Simulation summary

## rubidium dibromoiodide (RbIBr$_2$) (space group R$\bar{3}$m, rhombohedral)
HSE06 hybrid DFT results
effective mass of electrons: 0.77 m_0

## NaCu$_2$PSe$_4$ (space group I$\bar{4}$2m, tetragonal)
PBEsol+U results
effective mass of electrons: 0.17 m_0

## Zr$_2$TaNbO$_8$F$_2$ (space group P2, monoclinic)
DFT (PBEsol) results
effective mass of electrons: 1.55 m_0

## LaHSe$_2$ (space group P2$_1$/m, monoclinic)
r2SCAN meta-GGA results
effective mass of electrons: 1.53 m_0

## KTlAg$_4$Nb$_2$S$_8$ (space group Pm, monoclinic)
DFT (PBEsol) results
remark: doubtful
effective mass of electrons: 1.46 m_0

## BaSr$_3$H$_4$As$_4$ (space group Imm2, orthorhombic)
HSE06 hybrid DFT results
effective mass of electrons: 0.55 m_0

## Mg$_2$BeTe$_3$ (space group Cc, monoclinic)
r2SCAN meta-GGA results
effective mass of electrons: 0.37 m_0

## NaK$_2$AgO$_2$ (space group I4/mmm, tetragonal)
r2SCAN meta-GGA results
effective mass of electrons: 0.83 m_0

## Rb5Na3S4 (space group Pm)
r2SCAN meta-GGA results
effective mass of electrons: 0.36 m_0

## Cd$_3$Al$_2$Se$_6$ (space group R3, rhombohedral)
r2SCAN meta-GGA results
effective mass of electrons: 0.18 m_0

## MgCdZn$_2$S$_4$ (space group P$\bar{4}$2m, tetragonal)
r2SCAN meta-GGA results
effective mass of electrons: 0.21 m_0

## NaScCu$_2$Cl$_6$ (space group R$\bar{3}$, rhombohedral)
BEEF-vdW results
remark: doubtful
effective mass of electrons: 3.60 m_0

## MgZnSe$_2$ (space group R3m, rhombohedral)
PBEsol+D3(BJ) results
effective mass of electrons: 0.12 m_0

## Sr4BiTe2Br (space group I4/mmm)
GAM results
effective mass of electrons: 0.16 m_0

## Al$_2$S$_2$Se (space group Imm2, orthorhombic)
r2SCAN meta-GGA results
effective mass of electrons: 0.40 m_0

## CsLi2P (space group R-3m)
r2SCAN meta-GGA results
effective mass of electrons: 0.30 m_0